Calculated properties

| Crystal | System | Method | Remark | Shortest Mg-N distance from the solute [Å] | Shortest Mg-Cu distance from the solute [Å] | Shortest Mg-Ti distance from the solute [Å] | Bader charge of the Mg solute [e] | Voronoi volume of the Mg solute [Å³] |
|---|---|---|---|---|---|---|---|---|
| magnesium at the coincidence-lattice interface of copper (111) with the nitrogen-terminated (111) face of TiN | most stable site, solute coverage 1 atom per 0.66 nm², 4:3 coincidence cell, 30° rotation, TiN strained -2.4% and -2.4% | DFT-r2SCAN | an idealized interface, with no sites tried inside the TiN; the two sides sheared, so it depends on the coverage | 2.08 | 2.50 | 2.87 | 1.66 | 11.2 |